First-principles data

We ran LAK on r2SCAN geometries on an O atom (bonded to 2 Ga and 1 Zn; 3.77 Å from the defect) at interstitial H (charge -1; as a hydroxyl; nearest metals Ga at 2.4 Å, Zn at 2.5 Å, Ga at 2.6 Å, Zn at 2.6 Å and Zn at 3.0 Å) in amorphous InGaZnO4 with a low mass density of 5.24 g cm⁻³ (remark: such values missed their lab check; a learned potential made the glass; metals trap two of the electrons, and in HSE06 such forms are almost never as stable as charge +1; includes a lasting rearrangement of the glass) and found that its ¹⁷O C_Q is 5.10 MHz. When an O atom (bonded to 1 In, 1 Ga and 1 Zn; to 1 In, 2 Ga and 1 Zn without the defect; 2.56 Å from the defect) at an O vacancy (charge 0; the missing O was bonded to 1 In, 1 Ga and 1 Zn; nearest metals Zn at 1.5 Å, Ga at 1.7 Å, In at 2.1 Å, Ga at 2.9 Å and Zn at 3.5 Å) in amorphous In-Ga-Zn-O (In:Ga:Zn = 2:1:1) is calculated with HSE06 on r2SCAN geometries (remark: such values missed their lab check; a learned potential made the glass), the ¹⁷O C_Q is -3.93 MHz.